Formula, Case, Method, Remark, Result
"SiO₂(101) (α-cristobalite, 4.9 single silanols/nm²)", "band of the skeletal bend at CH bonded to two C and Hf (the lower in wavenumber of 2 such; 4 modes per cell) at the reacting site after the step O-H* + HfCp2Me2 → O-Hf(C5H5)2Me* + CH4, computational cell 1.6 nm² in area", GGA-PBEsol, such values missed their lab check in r2SCAN+rVV10; the product may have lower forms, harmonic vibrational frequency (intensity-weighted average) 610 cm^-1
amorphous InGaZnO4 with 6.9 OH per nm², "band of the bend of OH bonded to Ga and In (the higher in wavenumber of 2 such; one mode per cell) at the reacting site before the step O-H* + HfCl4 → O-HfCl3* + HCl, 1.2 nm² cell", r2SCAN+rVV10, "such values missed their lab check in r2SCAN+rVV10; one small patch, and a learned potential made the glass", harmonic frequency 1052 cm^-1; ω_harm (D in place of H) 778 cm^-1